Computed values

amorphous InGaZnO4 (cooled at 270 K/ps), Zn atom (bonded to 5 O; to 4 O without the defect; 3.61 Å from the defect) at an O vacancy (charge 0; the missing O was bonded to 2 In and 1 Ga; nearest metals Ga at 1.1 Å, In at 2.0 Å, In at 3.0 Å, Zn at 3.2 Å and In at 3.6 Å) by LAK on r²SCAN geometries (remark: such values missed their lab check; a learned potential made the glass; includes a lasting rearrangement of the glass) => quadrupole coupling C_Q of ⁶⁷Zn 12.2 MHz